At the DFT code (PBEsol) level, Si: silicon with 2 O and 2 P added, and 2 Si removed, in charge state +1, structure 124e60 shows an energy from the start of -2.01 eV.

According to r²SCAN+rVV10, Ca3NPo in Pm-3m has a density of 4.85 g/cm³, an energy above competing phases of 84 meV/atom, a cohesive energy of 3.92 eV/atom and a states at Fermi level of 0.35 per eV per atom.

At the r²SCAN+rVV10 level, MgYNaCl6 in R3 shows a net magnetic moment of 0.00 μB/atom.

At the r²SCAN level, NiTiP in Pnma shows a net magnetic moment of 0.00 μB/atom.

According to r²SCAN, MoCrAl2B2 in Amm2 has a density of 5.68 g/cm³, an energy above competing phases of 31 meV/atom, a cohesive energy of 5.16 eV/atom and a states at Fermi level of 0.24 per eV per atom.

At the r²SCAN level, SnAu2U in I4/mmm shows a density of 14.03 g/cm³, an energy above competing phases of -71 meV/atom, a cohesive energy of 4.33 eV/atom and a states at Fermi level of 0.42 per eV per atom.

At the r²SCAN level, cubic Laves phase Mg2Th shows a density of 5.95 g/cm³, a cohesive energy of 3.12 eV/atom and a states at Fermi level of 0.842 per eV per atom.

According to DD-RSH-CAM, cubic MgKCl3 has a theoretical excess of the least direct gap over the band gap by DD-RSH-CAM of 0.47 eV.

According to r²SCAN, a (30-31) slab of PtBa2Ge3 in P6/mmm has a work function of 2.94 eV.

According to r²SCAN, Sc2Zn2Cu4S7 in P3m1 has a net magnetic moment of 0.00 μB/atom.

According to PBE, a (100) slab of delta-TiN has a work function of 2.90 eV. Experiment gives TiN (Fm-3m) a work function of 3.74 eV (approximate value).

At the LDA level, Ta2CuPS2 in P6_3mc shows a density of 9.39 g/cm³ and a states at Fermi level of 0.14 per eV per atom.

At the r²SCAN+rVV10 level, Ag2CdI4 in I-4 shows a formation energy of -0.44 eV/atom.

At the r²SCAN+rVV10 level, the (001) surface of CsIr2Si2 in I4/mmm shows a surface energy of 0.50 J/m2.

At the HSE06 level, pyrochlore In2Ge2O7 shows a theoretical least direct gap of 3.18 eV. In experiments on In2Ge2O7 (C2/m), the band gap is 4.43 eV.

According to r²SCAN+rVV10, ZrCaTe in I4/mmm (no spin) has a density of 5.51 g/cm³, a cohesive energy of 4.47 eV/atom and a states at Fermi level of 0.88 per eV per atom.

According to r²SCAN+rVV10, PdRb2Te2 in Immm has a density of 5.12 g/cm³, an energy above competing phases of -31 meV/atom and a cohesive energy of 3.16 eV/atom.

According to r²SCAN, ZnMg2As2 in P3m1 has a density of 4.37 g/cm³.

According to RPBE, the (001) surface of MgCu3 in Pmmn has an adsorption energy of C by RPBE of 3.29 eV, an adsorption energy of CO by RPBE of -0.54 eV and an adsorption energy of C less that of CO by RPBE of 3.84 eV.

According to r²SCAN+rVV10, Ca2RuPd in Fm-3m has a volume of 19.9 Å³/atom.

According to HSE06, UBeO4 in Cmcm has a theoretical band gap of 3.77 eV.

At the PBE level, Cu Σ11(113) with Ti shows a work of separation of 3.02 J/m², a segregation energy of -0.342 eV per solute, a segregation energy of the least bound solute of -0.342 eV and a boundary expansion of 0.624 Å.

According to r²SCAN, a (0001) slab of TiLi2TeO6 in R-3 (another cut) has a surface energy of 0.28 J/m2.

According to r²SCAN+rVV10, against HSE06's band edges, the V_Cl defect in Mg4PCl5 in C2/m has a defect's donor level, below the conduction-band bottom of 1.08 eV, a defect's acceptor level, above the valence-band top of 1.84 eV and a defect's deepest level, from the nearer band edge of 1.08 eV.

At the r²SCAN+rVV10 level, SrNaAs in P-62m shows a formation energy of -1.07 eV/atom.

At the DFT code (LDA) level, F/H/NC-terminated diamond (111) (1:1:1, ε = −1%) shows a grafting energy of 0.663 eV per site, an ionisation potential of 8.84 eV and an electron affinity of 4.69 eV.

At the DFT code (r²SCAN) level, the B-type CoSi2 contact to 3 × 10²⁰ cm⁻³ doped Si shows a Fermi level's depth in the slab's own bands of 0.00 eV, a log10 of the n-type contact resistivity of -8.76 Ω cm² and a log10 of the p-type contact resistivity of -8.94 Ω cm².

At the HSE06 level, Lu2O2(SO4) in C2/c shows a theoretical least direct gap of 7.32 eV.

At the VASP (PBEsol with hybrid band edges) level, 3C-SiC, doped with 10^16.5 cm⁻³ Al, grown at 1200 °C with anion share 1 (remark: an upper limit) shows a log10 of the compensating charge per cm³ of 12.

According to HSE06, isolated tin in 2-nm-thick HfO2 atop 1.6-nm-thick SiO2 with a dipole potential step of +0.3 V has a binding energy of 0.000 eV.

According to HSE06, with the vacuum from r²SCAN+rVV10, a (001) slab of ordered W0.5Mo0.5O3 in P-1 has an ionisation energy by HSE06 of 8.99 eV and an electron affinity by HSE06 of 5.86 eV.

At the r²SCAN level, Sm3Sc3Pd2Ag in P-62m shows a formation energy of -0.46 eV/atom.